Calculated properties

Compound  Symmetry  Method  Bulk elastic modulus [GPa]
Rb₂PoI₆  I4/m  PBEsol  11
NbNiRhAl₃  I4/mmm  PET-OMat-S (machine-learned potential)  159
LiIn₃Mn₄Sn₄  I4mm  PBEsol  48
SrCuAgSnSSe₃  P1  MACE-MPA-0 (machine-learned potential)  29
Ir₃Ni₃Ge₂Si  P6̄2m  MACE-MPA-0 (machine-learned potential)  228
Y₃ScO  Pm3̄m  SG4  70
Rh₂PtCu₂Al₃  Cmm2  PBEsol  186
TiCu₃Al₂  P4/mmm  r²SCAN  139
Co₁₀TiAl  Imm2  EAM (force field)  163
MgLaNO  P4/mmm  vdW-DF3-opt1  126
KSrBiBr6  P312  HSE06  10
In6NPSb4  Pmm2  PET-OMat-S (machine-learned potential)  44
Y₁₀PN  P2/m  PBEsol  48
V₃W₅  Im3̄m  r²SCAN  275
Ag₂TiCrS₄  P2/m  PBEsol  75
Lu₄SnC₂P  P6̄m2  PBEsol  96